Within MACE-MPA-0 (machine-learned potential), hexagonal molybdenum diarsenide (P6₃/mmc) (at the lattice parameters of CrAs₂) (remark: doubtful: it relaxed to a cell whose proportions differ from the given one's by over 8%) is found to have a lowest zone-center optical phonon frequency (negative if imaginary) of -35.07 1/cm.
cubic ordered Hg₀.₂₅Zn₀.₇₅Se (P4̄3m) was studied in DFT (PBEsol), where its lowest zone-center optical phonon frequency (negative if imaginary) equals 37.31 1/cm and its linear birefringence (e-ray index minus o-ray index) equals 0.000.
Within DFT (PBEsol), cubic W₂MoRu intermetallic (Fm3̄m) (at the lattice parameters of Nb₂MoRu) is found to have a lowest zone-center optical phonon frequency (negative if imaginary) of -72.77 1/cm.
fct PtCo (uniaxial [001] strain of +2%, laterally clamped) was studied in DFT (r2SCAN), where its lowest zone-center optical phonon frequency (negative if imaginary) equals 145.4 1/cm.
rhombohedral graphite (carbon) (at a pressure of 4.5 GPa) was studied in optPBE-vdW, where its lowest zone-center optical phonon frequency (negative if imaginary) equals 846.9 1/cm.
Within DFT (r2SCAN), trigonal thallium iridium telluride (TlIrTe₂) (P3̄m1) (at the lattice parameters of KIrTe₂) is found to have a lowest zone-center optical phonon frequency (negative if imaginary) of 32.69 1/cm.
cubic ordered Cd₀.₇₅Zn₀.₂₅O (P4̄3m) (-1% (110) biaxial strain) was studied in DFT (r2SCAN), where its lowest zone-center optical phonon frequency (negative if imaginary) equals 72.56 1/cm.
Within SevenNet-0 (machine-learned potential), cubic lithium sodium zinc fluoride (Li₂NaZnF₆) (Fm3̄m) is found to have a lowest zone-center optical phonon frequency (negative if imaginary) of -232.9 1/cm.
ScPdGa (P-6m2) was studied in PET-OMat-S (machine-learned potential), where its lowest zone-center optical phonon frequency (negative if imaginary) equals 90.01 1/cm.
hexagonal ordered W₀.₅Mo₀.₅S₂ (P6̄m2) (ε_[112̄0] = -3%, uniaxial) was studied in GFN1-xTB (tight binding) (remark: doubtful: it relaxed to a cell whose proportions differ from the given one's by over 8%), where its lowest zone-center optical phonon frequency (negative if imaginary) equals 21.98 1/cm.
Within PET-MAD-S 1.6 (machine-learned potential), Au2CdSiS4 (Pmn21) is found to have a lowest zone-center optical phonon frequency (negative if imaginary) of 31.50 1/cm.
Within DFT (r2SCAN), monoclinic Sr₂Sb₂O₂S₃ (C2/m) (+1.2% (001) biaxial strain) is found to have a lowest zone-center optical phonon frequency (negative if imaginary) of -89.15 1/cm, an average high-frequency dielectric constant of 7.817 and a mean long-wavelength refractive index of 2.796.
orthorhombic tungsten aluminum oxide (WAlO₄) (Cmmm) was studied in DFT (PBEsol), where its lowest zone-center optical phonon frequency (negative if imaginary) equals 150.3 1/cm.
Rb2AuBr (P4/mmm) was studied in DFT (PBEsol), where its lowest zone-center optical phonon frequency (negative if imaginary) equals 46.11 1/cm, its average high-frequency dielectric constant equals 4.237, its mean long-wavelength refractive index equals 2.058 and its linear birefringence (e-ray index minus o-ray index) equals -0.137.
Within PBEsol+SOC, tetragonal Hg₂CdSeTe₂ (I4̄m2) is found to have a lowest zone-center optical phonon frequency (negative if imaginary) of 23.93 1/cm.
trigonal Cd₃BeSeTe₃ (P3m1) was studied in DFT (PBEsol), where its lowest zone-center optical phonon frequency (negative if imaginary) equals 23.51 1/cm.